TASK predicts that an N3-coordinated Si that takes the place of an Al dangling-bond atom near the interface of Si3N4 deposited on polar-face Al0.25Ga0.75N (0.7 Å deep in Al0.25Ga0.75N, measured from interface 1, its cation face (0001) adjoining Si3N4) (remark: one site in one model; one charge is only metastable; the carrier is trapped on other atoms nearby; the same calculation in HSE06 missed its lab check) has an E_t − E_v (0/-1), Al0.25Ga0.75N of 4.17 eV and an E_t − E_v (-1/-2), Al0.25Ga0.75N of 4.34 eV.
LAK on r2SCAN geometries predicts that a Ga atom (neighbours O at 1.84, 1.85 and 1.91 Å; H at 1.57 Å; nearest metal Zn at 2.96 Å; 1.57 Å from the defect) at interstitial H (charge -1; as H on metal; nearest metals Ga at 1.6 Å, Ga at 2.7 Å, Zn at 2.8 Å, Zn at 3.0 Å and Ga at 3.0 Å) in amorphous Ga-Zn-O with Ga:Zn = 2:1 (remark: such values missed their lab check; a learned potential made the glass; usually not the lowest form at this charge; includes a lasting rearrangement of the glass) has a ⁷¹Ga quadrupolar coupling constant C_Q of 22.2 MHz and an EFG asymmetry parameter η of 0.49.
HSE06 ΔSCF gives an Al atom (bonded to 3 O at 1.78 to 1.80 Å and 1 Al at 2.70 Å; 1.5 Å from the defect's centre; 5.6 Å into the amorphous Al2O3 from the interface) at an O vacancy (charge 0; 4.2 Å into the amorphous Al2O3 from the interface) in a stack of amorphous HfO2/amorphous Al2O3 heterostructure (remark: atoms' shifts narrowly missed their lab check; one small model of the interface; the frozen core made Al's shifts 12% off in test molecules) an Al 2p binding energy shift relative to the average inside the defect-free amorphous Al2O3 of -1.10 eV.
LAK on r2SCAN geometries predicts that a Ga atom (bonded to 4 O; 3.75 Å from the defect) at an O vacancy with one H 2.2 Å away (charge -1; as H on metal; the missing O was bonded to 1 Ga and 3 Zn; the metals nearest to the vacant site are Ga at 1.5 Å, Zn at 1.7 Å, Zn at 1.8 Å, Zn at 2.0 Å and Ga at 3.3 Å) in amorphous Ga-Zn-O with Ga:Zn = 1:1 (remark: such values missed their lab check; a learned potential made the glass; metals trap two of the electrons; the sign means little, as η is near 1) has a ⁷¹Ga quadrupolar coupling constant C_Q of 21.0 MHz.
r2SCAN+rVV10 gives strontium-doped HfO2 in the polar Pca2_1 phase, Sr on 6.25% of cation sites with compensating V_O on 3.12% of O sites (polar-phase (111) in-plane lattice, ε_∥ = 0%, this phase in its lowest-energy epitaxial orientation, single quasirandom Hf30Sr2O62 supercell) a V per cation of 33.63 Å^3 and a σ_∥ (mean in-plane stress, tensile positive) of 0.0 GPa.
r2SCAN+rVV10 gives H-terminated Ge(100)-(2×1), one H per dimer atom, after substituting F for 4.7 H per nm² (cell area 1.28 nm²) (remark: this method missed its lab check on level shifts) a valence band maximum of the slab's upper half relative to vacuum of -6.65 eV and a lowest empty level of the top half of the slab, measured from vacuum of -5.29 eV.
r2SCAN+rVV10 gives the reaction O-Ta(NMe2)4* + H2 → O-TaH(NMe2)3* + HNMe2 (co-reactant's ligand exchange; following O-H* + Ta(NMe2)5 → O-Ta(NMe2)4* + HNMe2; the grafted Ta is bonded to one O of the surface) on α-cristobalite SiO2(101) at a hydroxyl coverage of 4.9 nm⁻² (one OH per silanol Si) (simulation cell of area 1.63 nm²) a ΔE_ZPE for the forward barrier from the adsorbed state of 0.07 eV, a ΔZPE (separated reactants → transition state) of 0.11 eV, a zero-point energy correction to the adsorption energy before reaction of 0.04 eV and a ZPE contribution to ΔE_rxn (separated products relative to separated reactants) of 0.20 eV.
DD-PBE0 on HSE06 geometries predicts that Sn on As's site in zinc-blende GaAs [F-43m] (charge 0, spin 1/2, about C1 symmetry, nucleus: As with 4 Ga at 2.45 to 2.48 Å, 3.98 Å from the atom with the most spin) (remark: probably depends on the cell's size; sensitive to the k-mesh) has a site spin magnetisation (Voronoi-cell integration) of 0.047 electrons.
harmonic transition-state theory on RPBE//rev-vdW-DF2 gives the reaction Ir(C2H4)2(acac)* → Ir(CH3C(O)CC(CH3)O)(C2H4)2* + H* on Ir(211) precovered with 5.5 H per nm² (1.82 nm² cell, acac: acetylacetonate) (remark: may be too fast, as any rise to the separated fragments isn't counted) a log10(s_r) at 300 °C, with s_r the reactive sticking coefficient without blocking by the layer of -19.4.
HSE06 on r2SCAN geometries predicts that an In atom (bonded to 5 O at 2.10 to 2.17 Å) in amorphous indium gallium zinc oxide with an atomic ratio of In:Ga:Zn = 1:1:2 (quenched sample no. 8, free of defects) (remark: such values missed their lab check, which had only other elements; a learned potential made the glass) has a QCC C_Q for In-115 of 162 MHz.
DFT (PBEsol) predicts that O_i in Al3Pt2 [P-3m1, No. 164] (with one Pt atom displaced off-site) (remark: not checked against measurements; a lower pair with a displaced host atom isn't counted) has a defect formation energy relative to the lowest-energy O site at the Pt-rich limit where a native defect becomes spontaneous of 0.00 eV, a defect formation energy relative to the lowest-energy O site at the Al-rich limit where a native defect becomes spontaneous of 1.64 eV and an E_f − E_f,min for O sites at mid-range chemical potentials of 0.51 eV.
LAK on r2SCAN geometries predicts that CdTe (F-43m) with Li on 6.25% of the Cd sites (9.0×10²⁰ cm⁻³) (periodic array of neutral dopants, at the undoped r2SCAN+rVV10 lattice, no spin-orbit coupling) (remark: not checked against measurements) has a p/N_A of 1.
PBE0-D3(BJ)/SMD//B3LYP-D4 gives Si-H bond scission in Si(SiH3)2(OH)-H by OH⁻ and N(CH3)4⁺ in aqueous solution (model of silicon) (1 M pre-complexed etchant, +3 explicit H2O, associative route) (remark: this method missed its lab check; the change with temperature is unreliable; rough, as its top isn't a saddle) a log10 of the Eyring rate constant per bond (s⁻¹) at 80 °C and 1 M preassociated etchant of 3.5.
LC-ωPBE-D3(BJ)/SMD//B3LYP-D4 predicts that the aqueous cleavage of the Zn-O bond of Zn(OH)(H2O)2-OIn(OH)2(H2O) (a cluster model of an oxide of In, Ga, Zn or Sn, such as IGZO or ITO) by oxalic acid (3 further explicit waters, etchant at 1 mol/L, a path on which the metal first binds the new group) (remark: this method missed its lab check; the metal has fewer neighbors than in many solids, so may react far more easily than its film; the metal may hold too few waters; ωB97M-V's barriers on metals are below measured ones; forms with a further bridge, which can be much lower, were left out) has a largest free energy barrier at 25 °C measured from the reactants or any preceding minimum of 32.3 kJ mol⁻¹ and a log10 of the Eyring rate constant per bond (s⁻¹) at 25 °C and 1 M etchant of 7.1.
RPBE//rev-vdW-DF2 predicts that *Al(C2H5)Cl → *Al(C2H5) + *Cl on NiAl(100) (Al-terminated) (remark: this method puts whole depositions too far uphill) has a Δ_rE for separately adsorbed species of -0.64 eV.
DFT (r2SCAN) gives cleavage along a (100) plane doped with Au at Mo sites in molybdenum [Im-3m, No. 229] (2.52 Au atoms/nm² (1 per 4 primitive surface cells), charge-neutral supercell, cleaved between atomic layers 1.58 Å apart, Au on the relaxed cleavage surface) (remark: r2SCAN probably overstates the clean faces' magnetism) a work function Φ (of the face with Au) of 3.9 eV.